With DD-PBE0 on HSE06 geometries, we obtain for a complex of a vacancy on the N sublattice and a Si antisite on the N site in β-Si3N4 (space group No. 176) (charge +1, spin 1/2, on the N site with 3 Si at a mean 1.73 Å and the N site with 3 Si at a mean 1.74 Å, about C1 symmetry, nucleus: Si with 3 N at 1.73 Å, with the most spin) a net spin within the atom's Voronoi cell of 0.288 electrons.
Calculations on a Zn atom (bonded to 4 O; 3.60 Å from the defect) at an O vacancy (charge 0; the missing O was bonded to 1 In and 2 Ga; nearest metals Ga at 1.6 Å, Ga at 1.8 Å, In at 2.3 Å, Zn at 2.9 Å and Zn at 3.0 Å) in InGaZnO4 with an amorphous structure with LAK on r2SCAN geometries (remark: such values missed their lab check; a learned potential made the glass) yield a ⁶⁷Zn NQCC (C_Q) of 22.4 MHz.
Calculations on AlH2[CH3C(NCH3)2] adsorbed on Al/Ir-terminated IrAl(110) (Me-amd: N,N'-dimethylacetamidinate) with RPBE//rev-vdW-DF2 (remark: the same calculation in rev-vdW-DF2 missed its lab check; a bond is so stretched that an adsorbate may be little more than its pieces) yield an adsorption energy, with more negative values meaning stronger binding of -3.07 eV and a formation energy relative to Al(s), CH4(g), NH3(g) and H2(g) of 1.91 eV.
Calculations on the reaction O2* → 2 O* on Ru/Si-terminated CsCl-type RuSi(110) precovered with 13.4 O per nm² (A = 0.97 nm²) with harmonic transition-state theory on optB88-vdW//rev-vdW-DF2 (remark: the same calculation in rev-vdW-DF2 missed its lab check on clean surfaces' barriers; the surface itself rearranges; the layer rearranges into a lower form than its reference; the layer has a lower arrangement that the search missed; the layer rearranges into a higher form than its reference, and a lower one may exist; may include a further rebuilding of the surface; the path may rise further; only an estimate, as no saddle converged) yield a 300 °C reverse rate constant per site at unit coverages, log10(k/s⁻¹) of -16.0.